Calculated properties

Task: estimate the HSE06-D3(BJ)//r2SCAN+rVV10 result for a neutral Ga atom on Si's site in hydrogen-covered (11-20) surface of 4H-SiC (simulation cell of area 1.07 nm²) (remark: its electronic state is in doubt; its k-points omit Γ, so the gap may be too wide).
Answer: computed gap of the thin slab with its surface states (with Ga in the second atomic layer) 0.42 eV, highest occupied level of the slab (with Ga in the second atomic layer, relative to vacuum) -5.87 eV, lowest unoccupied level of the slab (with Ga in the second atomic layer, relative to vacuum) -5.45 eV, computed gap of the thin slab with its surface states (with Ga in the third atomic layer) 0.42 eV, highest occupied level of the slab (with Ga in the third atomic layer, relative to vacuum) -5.84 eV and lowest unoccupied level of the slab (with Ga in the third atomic layer, relative to vacuum) -5.42 eV

Task: estimate the HSE06-D3(BJ)//r2SCAN+rVV10 result for the reaction O-H* + In(NMe2)3 → O-In(NMe2)2* + HNMe2 (first ligand exchange) on amorphous InGaZnO4 with 6.9 OH per nm² (1.16 nm² cell) (remark: one patch of a glass that a learned potential made).
Answer: computed gap of the thin slab with its surface states (before the step) 3.00 eV, highest occupied level of the slab (before the step, relative to vacuum) -6.69 eV, lowest unoccupied level of the slab (before the step, relative to vacuum) -3.68 eV, computed gap of the thin slab with its surface states (at the transition state) 2.14 eV, computed gap of the thin slab with its surface states (after the step, with any gaseous product gone) 1.92 eV and highest occupied level of the slab (after the step, with any gaseous product gone, relative to vacuum) -5.21 eV

Task: estimate the HSE06-D3(BJ)//r2SCAN+rVV10 result for the etch step (*N)2SiF2 + HF(g) + H2O(g) → (*N)SiF3 + *NH + H2O(g) (HF breaking the Si-N back bond, with H2O as the proton's relay; once the site has reacted with 1 HF) on β-Si3N4(10-10) with NH2 and NH coverages of 4.5 and 4.5 nm⁻² (in-plane cell area of 1.32 nm²).
Answer: computed gap of the thin slab with its surface states (before the step) 4.73 eV, highest occupied level of the slab (before the step, relative to vacuum) -5.59 eV, lowest unoccupied level of the slab (before the step, relative to vacuum) -0.86 eV, computed gap of the thin slab with its surface states (at the transition state) 5.01 eV, computed gap of the thin slab with its surface states (after the step, with any gaseous product gone) 4.83 eV and highest occupied level of the slab (after the step, with any gaseous product gone, relative to vacuum) -5.78 eV

Task: estimate the HSE06-D3(BJ)//r2SCAN+rVV10 result for the etch step (*Ge)SiBr3 + H2O(g) → *GeH + SiBr3(OH)(g) (H2O breaking the last Si-Ge back bond) on Ge(111) with a single hydrogen atom chemisorbed on each first-layer germanium atom (in-plane cell area of 1.25 nm²) (remark: its k-points omit Γ, so the gap may be too wide).
Answer: computed gap of the thin slab with its surface states (before the step) 1.82 eV, highest occupied level of the slab (before the step, relative to vacuum) -5.15 eV, lowest unoccupied level of the slab (before the step, relative to vacuum) -3.33 eV, computed gap of the thin slab with its surface states (at the transition state) 1.79 eV, computed gap of the thin slab with its surface states (after the step, with any gaseous product gone) 1.82 eV and highest occupied level of the slab (after the step, with any gaseous product gone, relative to vacuum) -4.88 eV

Task: estimate the r2SCAN+rVV10 result for the reaction H2S(g) → SH* + H* (dissociative adsorption; SH goes to the Al atom and H to the As atom) at two bonded surface atoms (bare Al and bare As) on clean AlAs(110) surface (simulation cell of area 1.36 nm²) (remark: its k-points omit Γ, so the gap may be too wide).
Answer: computed gap of the thin slab with its surface states (before the step) 1.85 eV, computed gap of the thin slab with its surface states (at the transition state) 1.90 eV and computed gap of the thin slab with its surface states (with the products adsorbed) 1.87 eV

Task: estimate the HSE06-D3(BJ)//r2SCAN+rVV10 result for the etch step (*O)Si(OH)3 + H2O(g) → *OH + Si(OH)4(g) (H2O breaking the last Si-O back bond, with a neighbouring group of the surface as the proton's relay; once the site has reacted with 2 H2O) on amorphous SiO2 with a surface concentration of 1.4 free –OH sites/nm² (Si site with initial Si-O bond lengths of 1.62, 1.63, 1.63 and 1.64 Å, cleavage of the 1.64 Å bond, 1.45 nm² surface cell) (remark: one patch of a glass that a learned potential made; one site of one small amorphous model; the surface is metastable, as it has a lower form).
Answer: computed gap of the thin slab with its surface states (before the step) 7.07 eV, highest occupied level of the slab (before the step, relative to vacuum) -9.01 eV, lowest unoccupied level of the slab (before the step, relative to vacuum) -1.94 eV, computed gap of the thin slab with its surface states (after the step, with any gaseous product gone) 7.12 eV, highest occupied level of the slab (after the step, with any gaseous product gone, relative to vacuum) -8.92 eV and lowest unoccupied level of the slab (after the step, with any gaseous product gone, relative to vacuum) -1.80 eV

Q: What does HSE06-D3(BJ)//r2SCAN+rVV10 give for the reaction O-H* + TiCl4 → O-TiCl3* + HCl (first ligand exchange) on amorphous HfO2 with a surface OH density of 6.7 nm⁻² (simulation cell of area 1.19 nm²) (remark: one patch of a glass that a learned potential made)?
A: The computed gap of the thin slab with its surface states (before the step) is 5.26 eV, the highest occupied level of the slab (before the step, relative to vacuum) is -6.38 eV, the lowest unoccupied level of the slab (before the step, relative to vacuum) is -1.11 eV, the computed gap of the thin slab with its surface states (after the step, with any gaseous product gone) is 3.83 eV, the highest occupied level of the slab (after the step, with any gaseous product gone, relative to vacuum) is -7.08 eV and the lowest unoccupied level of the slab (after the step, with any gaseous product gone, relative to vacuum) is -3.25 eV.

Task: estimate the r2SCAN+rVV10 result for the etch step (*Si)SiF3 + H2O(g) → *SiH + SiF3(OH)(g) (H2O breaking the last Si-Si back bond; once the site has reacted with 2 F2) on Si(110) with a single fluorine atom chemisorbed on each first-layer silicon atom (in-plane cell area of 1.25 nm²) (remark: its k-points omit Γ, so the gap may be too wide; may include the relief of strain in an etched pit).
Answer: computed gap of the thin slab with its surface states (after the step, with any gaseous product gone) 2.01 eV

Q: What does HSE06-D3(BJ)//r2SCAN+rVV10 give for the reaction O-Zr(NMe2)3* → O-ZrH(NMe2)2* + MeN=CH2 (β-hydride elimination; following O-H* + Zr(NMe2)4 → O-Zr(NMe2)3* + HNMe2; the grafted Zr is bonded to two O of the surface) on hydroxylated m-ZrO2(-111) (4.5 bridging OH nm⁻²) (simulation cell of area 1.33 nm²)?
A: The computed gap of the thin slab with its surface states (before the step) is 4.12 eV, the highest occupied level of the slab (before the step, relative to vacuum) is -5.58 eV, the lowest unoccupied level of the slab (before the step, relative to vacuum) is -1.46 eV, the computed gap of the thin slab with its surface states (at the transition state) is 4.25 eV, the computed gap of the thin slab with its surface states (after the step, with any gaseous product gone) is 4.50 eV and the highest occupied level of the slab (after the step, with any gaseous product gone, relative to vacuum) is -6.56 eV.

Task: estimate the HSE06-D3(BJ)//r2SCAN+rVV10 result for the reaction I* + H* → HI(g) (recombinative desorption) at two bonded surface atoms (Si-I and Ge-H) on otherwise hydrogen-covered (110) surface of silicon (simulation cell of area 1.25 nm²) (remark: its k-points omit Γ, so the gap may be too wide).
Answer: computed gap of the thin slab with its surface states (before the step) 2.50 eV, highest occupied level of the slab (before the step, relative to vacuum) -5.71 eV, lowest unoccupied level of the slab (before the step, relative to vacuum) -3.21 eV, computed gap of the thin slab with its surface states (after the step, with any gaseous product gone) 1.54 eV, highest occupied level of the slab (after the step, with any gaseous product gone, relative to vacuum) -5.44 eV and lowest unoccupied level of the slab (after the step, with any gaseous product gone, relative to vacuum) -3.90 eV

Q: What does HSE06-D3(BJ)//r2SCAN+rVV10 give for the reaction AsH3(g) → AsH2* + H* (dissociative adsorption; AsH2 goes to the Ga atom and H to the N atom) at two bonded surface atoms (bare Ga and bare N) on clean GaN(11-20) surface (simulation cell of area 1.14 nm²) (remark: its k-points omit Γ, so the gap may be too wide)?
A: The computed gap of the thin slab with its surface states (before the step) is 3.94 eV, the highest occupied level of the slab (before the step, relative to vacuum) is -6.65 eV, the lowest unoccupied level of the slab (before the step, relative to vacuum) is -2.70 eV, the computed gap of the thin slab with its surface states (at the transition state) is 3.17 eV and the computed gap of the thin slab with its surface states (with the products adsorbed) is 3.18 eV.

Q: What does HSE06-D3(BJ)//r2SCAN+rVV10 give for the reaction O-H* + O-Ge(OH)3* → (O)2Ge(OH)2* + H2O (condensation; following O-H* + GeCl4 → O-GeCl3* + HCl and then O-GeCl3* + H2O → O-GeCl2(OH)* + HCl and then O-GeCl2(OH)* + H2O → O-GeCl(OH)2* + HCl and then O-GeCl(OH)2* + H2O → O-Ge(OH)3* + HCl; the grafted Ge is bonded to one O and two OH of the surface) on hydroxylated α-Al2O3(0001) surface bearing 15.3 bridging OH per nm² (simulation cell of area 1.37 nm²)?
A: The computed gap of the thin slab with its surface states (before the step) is 5.90 eV, the highest occupied level of the slab (before the step, relative to vacuum) is -6.83 eV, the lowest unoccupied level of the slab (before the step, relative to vacuum) is -0.93 eV, the computed gap of the thin slab with its surface states (after the step, with any gaseous product gone) is 5.82 eV, the highest occupied level of the slab (after the step, with any gaseous product gone, relative to vacuum) is -6.84 eV and the lowest unoccupied level of the slab (after the step, with any gaseous product gone, relative to vacuum) is -1.02 eV.

Task: estimate the HSE06-D3(BJ)//r2SCAN+rVV10 result for the etch step CCl4(g) → CCl3 (on 2 Mg) + Cl (on 2 Mg), where the CCl3 is held only through its Cl, with no bond from its C to the surface (CCl4 breaking its C-Cl bond) on clean MgO(100) surface (in-plane cell area of 1.41 nm²).
Answer: computed gap of the thin slab with its surface states (before the step) 4.87 eV, highest occupied level of the slab (before the step, relative to vacuum) -6.11 eV and lowest unoccupied level of the slab (before the step, relative to vacuum) -1.24 eV

Task: estimate the HSE06-D3(BJ)//r2SCAN+rVV10 result for the reaction N2H4(g) + H* → N2H3* + H2(g) (exchange with a surface group; the molecule's H atom bonds to the surface group's H atom, and the rest of the molecule stays on the surface) at a surface Al atom on otherwise pristine AlN(10-10) surface (simulation cell of area 1.23 nm²) (remark: its k-points omit Γ, so the gap may be too wide; the saddle covers only a later part of the step; the saddle may be that of another motion).
Answer: computed gap of the thin slab with its surface states (at the transition state) 4.10 eV

Task: estimate the HSE06-D3(BJ)//r2SCAN+rVV10 result for the etch step *GaBr + HBr(g) → *GaBr-Br + H (on 1 As), where Br is shared with Ga (HBr splitting its H-Br bond; once the site has reacted with 1 HBr) on clean GaAs(110) surface (in-plane cell area of 1.35 nm²) (remark: its k-points omit Γ, so the gap may be too wide).
Answer: computed gap of the thin slab with its surface states (before the step) 2.05 eV, highest occupied level of the slab (before the step, relative to vacuum) -5.94 eV, lowest unoccupied level of the slab (before the step, relative to vacuum) -3.89 eV and computed gap of the thin slab with its surface states (with the products adsorbed) 2.01 eV

Q: What does HSE06-D3(BJ)//r2SCAN+rVV10 give for a neutral As atom on N's site in H-covered AlN(0001) (H on three top atoms in four, 1.00 nm² cell) (remark: includes a rearrangement of the surface; its k-points omit Γ, so the gap may be too wide)?
A: The computed gap of the thin slab with its surface states (with As in the sixth atomic layer) is 4.73 eV, the highest occupied level of the slab (with As in the sixth atomic layer, relative to vacuum) is -8.64 eV and the lowest unoccupied level of the slab (with As in the sixth atomic layer, relative to vacuum) is -3.91 eV.

Q: What does HSE06-D3(BJ)//r2SCAN+rVV10 give for the etch step (*NH)2(*O)Si(OH) + HF(g) + H2O(g) → (*NH)2(*O)SiF + H2O(g) + H2O(g) (HF replacing OH, with H2O as the proton's relay) on NH2/OH/NH-terminated a-Si2N2O (1.7, 3.4 and 3.4 groups/nm², respectively) (at the silicon atom that originally has 1.62 and 1.66 Å Si-O bonds and 1.70 and 1.73 Å Si-N bonds, losing the 1.62 Å bond, 1.18 nm² per cell) (remark: one patch of a glass that a learned potential made; one site of one small amorphous model; the surface is metastable, as it has a lower form)?
A: The computed gap of the thin slab with its surface states (before the step) is 5.19 eV, the highest occupied level of the slab (before the step, relative to vacuum) is -6.25 eV and the lowest unoccupied level of the slab (before the step, relative to vacuum) is -1.06 eV.

Q: What does r2SCAN+rVV10 give for the reaction AsH2C(CH3)3(g) → AsHC(CH3)3* + H* (dissociative adsorption; AsHC(CH3)3 goes to the In atom and H to the P atom) at two top atoms that face each other across a trough (bare In and bare P) on clean InP(110) surface (simulation cell of area 1.47 nm²) (remark: its k-points omit Γ, so the gap may be too wide)?
A: The computed gap of the thin slab with its surface states (before the step) is 1.96 eV, the computed gap of the thin slab with its surface states (at the transition state) is 1.81 eV and the computed gap of the thin slab with its surface states (with the products adsorbed) is 1.69 eV.

Task: estimate the HSE06-D3(BJ)//r2SCAN+rVV10 result for the reaction H2S(g) → SH* + H* (dissociative adsorption; SH goes to the Ga atom and H to the P atom) at two bonded surface atoms (bare Ga and bare P) on clean GaP(110) surface (simulation cell of area 1.25 nm²) (remark: its k-points omit Γ, so the gap may be too wide).
Answer: computed gap of the thin slab with its surface states (before the step) 2.34 eV, highest occupied level of the slab (before the step, relative to vacuum) -6.03 eV, lowest unoccupied level of the slab (before the step, relative to vacuum) -3.69 eV, computed gap of the thin slab with its surface states (at the transition state) 2.40 eV and computed gap of the thin slab with its surface states (with the products adsorbed) 2.37 eV

Task: estimate the HSE06-D3(BJ)//r2SCAN+rVV10 result for the etch step *OH + *OH → *O + H2O(g) (H2O forming from OH and a neighbouring OH; once the site has reacted with 2 HF) on bare bixbyite In2O3(111) slab (in-plane cell area of 1.78 nm²) (remark: the initial surface may have a lower form).
Answer: computed gap of the thin slab with its surface states (before the step) 2.35 eV, highest occupied level of the slab (before the step, relative to vacuum) -6.97 eV and lowest unoccupied level of the slab (before the step, relative to vacuum) -4.62 eV

Q: What does HSE06-D3(BJ)//r2SCAN+rVV10 give for the etch step Cl2(g) → Cl (on 1 As) + Cl (on 1 In) (Cl2 breaking its Cl-Cl bond) on clean InAs(110) surface (in-plane cell area of 1.57 nm²) (remark: its k-points omit Γ, so the gap may be too wide)?
A: The computed gap of the thin slab with its surface states (before the step) is 1.99 eV, the highest occupied level of the slab (before the step, relative to vacuum) is -5.54 eV, the lowest unoccupied level of the slab (before the step, relative to vacuum) is -3.55 eV and the computed gap of the thin slab with its surface states (with the products adsorbed) is 1.98 eV.

Task: estimate the HSE06-D3(BJ)//r2SCAN+rVV10 result for a neutral Sb atom on N's site in clean AlN(0001)-2×2 with Al adatoms (1.00 nm² cell) (remark: includes a rearrangement of the surface; its k-points omit Γ, so the gap may be too wide).
Answer: computed gap of the thin slab with its surface states (with Sb in the sixth atomic layer) 1.84 eV, highest occupied level of the slab (with Sb in the sixth atomic layer, relative to vacuum) -4.60 eV and lowest unoccupied level of the slab (with Sb in the sixth atomic layer, relative to vacuum) -2.76 eV

Q: What does HSE06-D3(BJ)//r2SCAN+rVV10 give for the etch step HCl(g) → Cl (on 1 Zn) + H (on 1 S), with the surface's Zn-S parted (HCl splitting its H-Cl bond, starting over Zn and S) on bare zinc-blende ZnS(110) (in-plane cell area of 1.22 nm²) (remark: its k-points omit Γ, so the gap may be too wide)?
A: The computed gap of the thin slab with its surface states (before the step) is 4.30 eV, the highest occupied level of the slab (before the step, relative to vacuum) is -6.94 eV, the lowest unoccupied level of the slab (before the step, relative to vacuum) is -2.64 eV, the computed gap of the thin slab with its surface states (at the transition state) is 4.31 eV and the computed gap of the thin slab with its surface states (with the products adsorbed) is 4.28 eV.

Q: What does HSE06-D3(BJ)//r2SCAN+rVV10 give for the etch step (*Si)CH3 + H(g) → *Si• + CH4(g) (H• breaking the last C-Si back bond, from the C side; once the site has reacted with 2 H2) on (000-1)-oriented 4H-SiC in which every outermost carbon atom carries one hydrogen atom (in-plane cell area of 0.98 nm²) (remark: may include the relief of strain in an etched pit; on the hexagonally stacked one of this polytype's two terraces)?
A: The computed gap of the thin slab with its surface states (after the step, with any gaseous product gone) is 1.38 eV, the highest occupied level of the slab (after the step, with any gaseous product gone, relative to vacuum) is -2.54 eV and the lowest unoccupied level of the slab (after the step, with any gaseous product gone, relative to vacuum) is -1.16 eV.